Computed values

Calculations on trisilylamine adsorbed on bare Si0.5Ge0.5(100), with buckled dimers (p(2×2)) (coverage 0.82 per nm², intact) with r2SCAN+rVV10 (remark: one random arrangement of the alloy; at best metastable, as a reacted form is lower in r2SCAN+rVV10) yield a Bader charge on the adsorbate (net, positive for electron loss) of -0.14 e and a vacuum energy level shift on adsorption of -0.85 eV.
With rev-vdW-DF2, we obtain for atomic Cl adsorbed on Ru(0001) precovered with 11.8 O per nm² (1.02 nm² cell) a Bader charge on the adsorbate (net) of -0.32 e, a work function shift upon adsorption of -0.03 eV and a highest harmonic vibrational frequency of the adsorbate of 269 cm^-1.
With rev-vdW-DF2, we obtain for the CH₂OH/Ir(211) adsorption system (remark: some starts fell apart, so it may be short-lived) a Bader charge on the adsorbate (net) of -0.06 e, a ΔΦ upon adsorption (1 adsorbate per 1.09 nm²) of -0.43 eV and a highest harmonic vibrational frequency of the adsorbate of 3457 cm^-1.
With r2SCAN+rVV10, we obtain for Hf(OiPr)4 adsorbed on α-cristobalite SiO2(101) with 2.4 OSiMe3 and 2.4 OH per nm² (coverage 0.61 per nm², intact) (remark: one of several forms of this termination) a Bader charge on the adsorbate (net, positive for electron loss) of 0.01 e and a vacuum energy level shift on adsorption of -0.05 eV.
With rev-vdW-DF2, we obtain for the CH₂C(O)CO/Cu(111) adsorption system a Bader charge on the adsorbate (net) of -0.60 e, a ΔΦ upon adsorption (1 adsorbate per 0.9 nm²) of 0.16 eV and a highest harmonic vibrational frequency of the adsorbate of 3107 cm^-1.
With r2SCAN+rVV10, we obtain for HCOOH on beta-Si₃N₄ (0001) having 6.0 OH/nm² plus 6.0 NH/nm² (coverage 0.67 per nm², intact) (remark: the surface is metastable, as it has a lower form) a Bader charge on the adsorbate (net, positive for electron loss) of -0.01 e and a vacuum energy level shift on adsorption of -0.29 eV.
With rev-vdW-DF2, we obtain for adsorbed MoOCl₃ on tetragonal MoSi₂(112) (Si termination, 12.1 O/nm² preadsorbed) (1.24 nm² cell) (remark: the surface itself rearranges; it may split as it lands; the layer has a lower arrangement that the search missed; may include a further rebuilding of the surface) a Bader charge on the adsorbate (net) of -0.14 e, a work function shift upon adsorption of -0.23 eV and a highest harmonic vibrational frequency of the adsorbate of 1000 cm^-1.
Calculations on phenol adsorbed on Si(100)-(2×1), with one OH and one H on each dimer, and every OH on the same side of the row (coverage 0.85 per nm², intact) with r2SCAN+rVV10 yield a Bader charge on the adsorbate (net, positive for electron loss) of 0.01 e and a vacuum energy level shift on adsorption of 0.13 eV.
Calculations on Al(N(CH3)2)F adsorbed on Al-terminated γ-TiAl(110) with rev-vdW-DF2 yield a Bader charge on the adsorbate (net) of -0.60 e, a ΔΦ upon adsorption (1 adsorbate per 1.37 nm²) of -0.08 eV and a highest harmonic vibrational frequency of the adsorbate of 2986 cm^-1.
Calculations on ZnMe2 adsorbed on hydroxylated monoclinic HfO2(-111), with 2.3 terminal OH and 2.3 bridging OH per nm² (coverage 0.76 per nm², intact) with r2SCAN+rVV10 yield a Bader charge on the adsorbate (net, positive for electron loss) of 0.04 e and a vacuum energy level shift on adsorption of -0.13 eV.
Calculations on CpH adsorbed on bare RuAl(110) (coverage 1.00 per nm², intact) with r2SCAN+rVV10 yield a Bader charge on the adsorbate (net, positive for electron loss) of -0.58 e and a Δφ upon adsorption of -0.66 eV.
Calculations on Mo((CH3)3CN)Cl adsorbed on Mo(110) with rev-vdW-DF2 yield a Bader charge on the adsorbate (net) of -1.05 e, a ΔΦ upon adsorption (1 adsorbate per 1.12 nm²) of -0.95 eV and a highest harmonic vibrational frequency of the adsorbate of 3003 cm^-1.
With r2SCAN+rVV10, we obtain for SiH2(NHtBu)2 adsorbed on bare anatase TiO2(101) (coverage 0.52 per nm², intact) (remark: at best metastable, as a reacted form is lower in r2SCAN+rVV10) a Bader charge on the adsorbate (net, positive for electron loss) of 0.19 e and a vacuum energy level shift on adsorption of -0.84 eV.
With r2SCAN+rVV10, we obtain for atomic O adsorbed on GaAs(100)-(2×2), ending in As-S pairs (coverage 0.78 per nm²) (remark: a bond of the surface opens) a Bader charge on the adsorbate (net, positive for electron loss) of -1.23 e, a vacuum energy level shift on adsorption of 0.00 eV and an adsorbate spin magnetic moment from Hirshfeld partitioning (absolute value) of 0.00 μB.
Calculations on iPrOH adsorbed on bare RuO2(110) (coverage 0.85 per nm², intact) with r2SCAN+rVV10 (remark: the slab's magnetism is unchecked; the slab's magnetism is probably much exaggerated) yield a Bader charge on the adsorbate (net, positive for electron loss) of 0.16 e, a Δφ upon adsorption of -0.85 eV and an adsorbate spin magnetic moment from Hirshfeld partitioning (absolute value) of 0.01 μB.
Calculations on surface-bound CHCC on aluminum-terminated Al₃Ti(110) with rev-vdW-DF2 yield a Bader charge on the adsorbate (net) of -3.03 e, a ΔΦ upon adsorption (1 adsorbate per 1.4 nm²) of -0.01 eV and a highest harmonic vibrational frequency of the adsorbate of 2953 cm^-1.
With r2SCAN+rVV10, we obtain for SiHMe3 adsorbed on a free monolayer of WSe2 (coverage 0.66 per nm², intact) a Bader charge on the adsorbate (net, positive for electron loss) of -0.02 e and a vacuum energy level shift on adsorption of 0.10 eV.
Calculations on Al(dmap) adsorbed on Ni(111) (dmap: 1-dimethylamino-2-propoxide) with rev-vdW-DF2 yield a Bader charge on the adsorbate (net) of 1.10 e, a ΔΦ upon adsorption (1 adsorbate per 0.85 nm²) of -1.78 eV and a highest harmonic vibrational frequency of the adsorbate of 3028 cm^-1.
With r2SCAN+rVV10, we obtain for MeOH adsorbed on 4H-SiC(0001), with one OH on each top Si atom (coverage 1.02 per nm², intact) (remark: an idealized termination) a Bader charge on the adsorbate (net, positive for electron loss) of 0.02 e and a vacuum energy level shift on adsorption of -0.20 eV.
With r2SCAN+rVV10, we obtain for MoO₂Cl₂ adsorbed on the hydroxylated (110) surface of rutile SnO₂ carrying 4.7 terminal and 4.7 bridging OH per nm² (coverage 0.78 per nm², intact) a Bader charge on the adsorbate (net, positive for electron loss) of -0.13 e and a vacuum energy level shift on adsorption of 0.90 eV.
Calculations on Mo(CO)₆ on an isolated monolayer of MoS₂ (coverage 0.72 per nm², intact) with r2SCAN+rVV10 yield a Bader charge on the adsorbate (net, positive for electron loss) of -0.02 e and a vacuum energy level shift on adsorption of -0.03 eV.
Calculations on surface-bound Al(C₂H₅)F on aluminum-terminated Al₃Ta(110) with rev-vdW-DF2 yield a Bader charge on the adsorbate (net) of -0.32 e, a ΔΦ upon adsorption (1 adsorbate per 1.4 nm²) of -0.06 eV and a highest harmonic vibrational frequency of the adsorbate of 2970 cm^-1.
Calculations on adsorbed cyclo-C(CH₂CH₃)(O)CHCHCHCH on the (0001) surface of cobalt with rev-vdW-DF2 yield a Bader charge on the adsorbate (net) of -1.11 e, a ΔΦ upon adsorption (1 adsorbate per 0.85 nm²) of -1.19 eV and a highest harmonic vibrational frequency of the adsorbate of 3077 cm^-1.
With rev-vdW-DF2, we obtain for the CH₃CH₂CH/Pt(111) adsorption system a Bader charge on the adsorbate (net) of 0.04 e, a ΔΦ upon adsorption (1 adsorbate per 1.29 nm²) of -0.56 eV and a highest harmonic vibrational frequency of the adsorbate of 3017 cm^-1.